DFT results

RPBE//r2SCAN+rVV10 predicts that the reaction O-H* + (O)2WF4* → (O)3WF3* + HF (later ligand exchange; following O-H* + WF6 → O-WF5* + HF and then O-H* + O-WF5* → (O)2WF4* + HF; the grafted W is bonded to two O of the surface) on amorphous SiO2 with 4.1 OH/nm² (1.45 nm² cell) (remark: not checked against measurements; includes a rearrangement after desorption; may be largely strain; one patch of a glass that a learned potential made) has a desorption energy of the volatile product of -1.34 eV.